Calculated properties

formula, symmetry, system, functional, remark, ¹⁷⁷Hf Fermi contact hyperfine interaction [MHz], dipolar ¹⁷⁷Hf hyperfine coupling constant T (A∥ = a_iso + 2T) [MHz]
monoclinic HfO2, "P21/c, #14", "nearest-neighbor F_O–Zr_Hf pair, charge 0, spin 1/2, on the O site with 3 Hf at a mean 2.08 Å, about C1 symmetry, nucleus: Hf with 7 O at 2.04 to 2.25 Å, 5.79 Å from the atom with the most spin", PBEsol on HSE06 geometries, hardly checked against measurements for such a metal; the isotropic part lacks core polarization, 6.97, -0.28